Compound	Space group	System	Method	Result
Bi₈Ni₁₂O₃₇	P23	-	a learned potential, harmonic, on a structure that the potential relaxed and DFT didn't	wavenumber of the lowest-lying q = 0 optical phonon computed with an ML potential (negative for an unstable mode) -40 cm-1; ω_max(Γ) (MLIP, no LO-TO splitting) 684 cm-1; lowest cell-doubling zone-boundary phonon frequency (MLIP, imaginary modes shown as negative) -61 cm-1; most negative phonon frequency (MLIP, 0 if no imaginary modes) -61 cm-1; maximum phonon frequency (machine-learning potential) 689 cm-1
Ta2W2C3	R-3m	-	DFT-r2SCAN	heat of formation -0.37 eV atom⁻¹
Cu₃GaO₃	P1̄	-	DFT-r2SCAN	mean atomic volume 11.4 Å3/atom
Cu3In3Ga2P2S6	Cm	-	DFT-HSE06	calculated E_gap 1.63 eV
CoS₆TiW₂	P312	-	r2SCAN+rVV10	calculated density 6.39 g cm⁻³; decomposition energy (negative if stable) 74 meV/atom; cohesive energy 5.47 eV atom⁻¹; Fermi-level density of states 0.14 per eV per atom
Bi₅Ta₃	P3̄m1	-	r2SCAN+rVV10	heat of formation 0.04 eV atom⁻¹
CuMgGeVO6	P-1	-	r2SCAN+U	mean atomic volume 10.9 Å3/atom
ordered Na₀.₅Li₀.₅TiHF₆	C2/c	-	DFT-r2SCAN	calculated density 2.44 g cm⁻³; decomposition energy (negative if stable) 19 meV/atom; cohesive energy 4.63 eV atom⁻¹
Ag₃Al₂La₃	P6̄2m	-	DFT-r2SCAN	magnetic moment 0.17 Bohr magnetons per atom
Bi₂CsO₆V	Pca2₁	-	r2SCAN+rVV10	magnetic moment 0.00 Bohr magnetons per atom
CHf₂	R3̄m	-	DFT-r2SCAN	calculated density 12.50 g cm⁻³; cohesive energy 7.52 eV atom⁻¹; Fermi-level density of states 0.651 per eV per atom
CuIn₅Sr	I4mm	-	DFT-r2SCAN	mean atomic volume 25.5 Å3/atom
FLuO₃Zr	R3m	-	DFT-r2SCAN	shear modulus 81.4 GPa; tensile modulus 215 GPa
CaFeN₂	Fdd2	double counting: following, bands: pbesol, kelvin: 600	PBEsol+DMFT at 600 K	percentage of magnetic-ion-derived states at the poorer edge of the DMFT gap E_g, reported as 0 if E_g is zero or set by a wide band 0.00 %
CaO₅V₂	Pmmn	-	r2SCAN+U	maximum local magnetic moment 0.71 μ_B; magnetization 0.00 T; lowest energy among non-FM spin configurations, referenced to FM -15 meV per magnetic atom
CoMo₂NiPt₃	Cmcm	-	DFT-r2SCAN	calculated density 15.09 g cm⁻³; decomposition energy (negative if stable) 79 meV/atom; cohesive energy 5.58 eV atom⁻¹; Fermi-level density of states 0.80 per eV per atom